{"formula": "lanthanum disilicide", "sg": "I41/amd", "case": "atomic site-swapping disorder, long-range order parameter 0.74, where 1 is ordered and 0 random", "xc": "DFT (PBEsol)", "remark": "from only two cells; the lattice partly rebuilt itself on relaxing; a cell changed shape, which a film might not allow; not fully relaxed", "typical spacing from one lanthanum atom to the closest other lanthanum atom [Å]": 3.86, "typical interatomic distance from lanthanum to the closest silicon atom [Å]": 3.04, "typical spacing from one silicon atom to the closest other silicon atom [Å]": 2.38}